First-principles data

NbO2F [Cc] was studied in r²SCAN+rVV10, where its ρ_calc equals 4.31 g cm⁻³ and its cohesive energy (E_coh) equals 6.32 eV atom⁻¹. Experiment gives NbO2F (Pm-3m) a density of 4 g/cm³.
Within r²SCAN+rVV10, beta-SeO2 [Pmc21] is found to have a ρ_calc of 4.41 g cm⁻³, an energy above the lowest-energy combination of other phases of -194 meV per atom and a cohesive energy (E_coh) of 3.55 eV atom⁻¹. Measurements on SeO2 (selenolite, P42/mbc) find a density of 4.16 g/cm³ (calculated from X-ray cell).
monoclinic Li2BaCdAs2 [P21/c] was studied in r²SCAN+rVV10, where its ρ_calc equals 5.08 g cm⁻³, its energy above the lowest-energy combination of other phases equals -12 meV per atom and its cohesive energy (E_coh) equals 3.08 eV atom⁻¹.
Within r²SCAN+rVV10, AuSi3P3 [R3m] is found to have a ρ_calc of 4.44 g cm⁻³, an energy above the lowest-energy combination of other phases of 64 meV per atom and a cohesive energy (E_coh) of 4.25 eV atom⁻¹.